## Ba3Sr2ZnO6 [C2]
MACE-MPA-0+D3(BJ) (machine-learned potential) results
G_H: 37.11 GPa
Hill-averaged Young's modulus: 94.56 GPa
Poisson's ratio (Voigt–Reuss–Hill average): 0.274
polycrystalline P-wave velocity: 4.599 km/s
transverse acoustic velocity v_T in polycrystalline form: 2.566 km/s
Debye temperature from elastic wave velocities: 322.3 K

## Pb2Hf7O16 [R-3], +3.6% shear strain between [1-100] and [0001]
GGA-PBEsol results
remark: doubtful
hole effective mass (harmonic mean over directions): 1.022 m₀

## NpAsS [P4/nmm]
HISS results
remark: doubtful: the k-mesh, or the interpolation on it, may be too coarse
total magnetic moment per atom: 1.25 μ_B/atom

## CoNi2In4 [R-3m]
MACE-MPA-0 (machine-learned potential) results
formation energy per atom: 0.05 eV/atom